DFT results

## YRuO4 (#14)
r²SCAN results
largest atomic moment: 1.37 μB
magnetisation: 0.00 T
lead of parallel spins over the best other order: -152 meV per magnetic atom

## AgTa3O8 (#72)
Boltzmann equation in r²SCAN results
share of the lattice thermal conductivity that is tunnelling between modes at 300 K by the Boltzmann equation in r2SCAN: 25.17 %
ratio of the lattice thermal conductivity in r2SCAN at 300 K in the best direction to that in the worst: 1.39
lattice thermal conductivity in r2SCAN at 300 K in the worst direction: 2.63 W/(m K)
mean width of the phonons, as a share of their frequency, in r2SCAN at 300 K: 3.3 %
mean lattice thermal conductivity at 300 K by the Boltzmann equation in r2SCAN: 3.04 W/(m K)

## Sr4Cu2O7 (#65)
r²SCAN+rVV10 results
net moment: 0.0 μB per atom

## Nb2Pd (Fmmm), (117) surface
r²SCAN results
surface energy: 2.3 J/m²

## (1 1 2)-oriented ZnSiP2 surface (#115)
r²SCAN results
ionization potential: 5.5 eV

## (1 1 1)-oriented NdNiSiN surface (#129), nonmagnetic calculation
GGA-PBEsol results
work function: 3.4 eV

## Al4CO4 (#36)
DD-RSH-CAM results
calculated excess of the least direct gap over the band gap by DD-RSH-CAM: 0.12 eV

## LiHf4Te8 (C2/m)
r²SCAN results
net moment: 0.0 μB per atom

## Cu2CdSnTeSe3 (#8)
HSE results
calculated least direct gap: 0.58 eV

## RaCr2O6 (#12)
r²SCAN+U results
shear modulus: 28 GPa
Young's modulus: 69 GPa

## YScSiO5 (#15)
r²SCAN results
density: 4.04 g/cm³
energy above competing phases: 0 meV/atom
cohesive energy: 6.99 eV/atom

## (0 1 0)-oriented La6CoHg2 surface (#38), nonmagnetic calculation
r²SCAN results
surface energy: 0.8 J/m²